DFT results

hydroxylated (-111) surface of monoclinic HfO2 with terminal and bridging OH coverages of 2.3 and 2.3 nm⁻², respectively, reaction MoO2Cl2 → MoO2Cl* + Cl*, 1.31 nm² cell, gas at 10 Pa by transition-state theory on optB88-vdW//r2SCAN+rVV10 (remark: r2SCAN+rVV10 missed its lab check on sticking probabilities; no saddle was found; other bonds change too; the product can fall back, so it assumes a further step that takes 1 s) → log10 of the net turnover frequency in s⁻¹ at 150 °C, neglecting competing reactions 0.2, log10 of the net turnover frequency in s⁻¹ at 250 °C, neglecting competing reactions 0.3, log10 of the net turnover frequency in s⁻¹ at 350 °C, neglecting competing reactions 0.5, log10 of the net turnover frequency in s⁻¹ at 450 °C, neglecting competing reactions -0.2
amorphous InGaZnO4 with 6.9 OH per nm², etch step *Ga + *OH + HF(g) + HF(g) → *Ga-F + HF(g) + H2O(g) (HF turning OH into H2O, with a second HF as the proton's relay, with its F going to Ga), 1.16 nm² cell by ωB97M-V//r2SCAN+rVV10 (remark: not checked against measurements; a barrierless path may exist; a higher saddle may lie on the way; one patch of a glass that a learned potential made; the saddle covers only a later part of the step; the surface is metastable, as it has a lower form) → Ea from the initial state of the path 0.02 eV, saddle-point energy relative to the separated reactants -1.71 eV, overall barrier including desorption (largest rise from any state to a later one) 1.40 eV
CH2(a) → CH(a) + H(a) on the Mo(111) facet by RPBE//rev-vdW-DF2 → transition-state energy relative to the adsorbed reactant 0.43 eV
gas-phase reaction TeMe(OSiMe3) → TeMe + OSiMe3 by ωB97M-V//PBE0-D3(BJ) (remark: not checked against measurements; spin-orbit coupling is treated only roughly) → bond dissociation enthalpy at 298 K 267.1 kJ mol⁻¹, ΔrG (298 K, 1 bar) 218 kJ mol⁻¹, ΔrG (500 K, 1 bar) 182 kJ mol⁻¹, ΔrG (700 K, 1 bar) 147 kJ mol⁻¹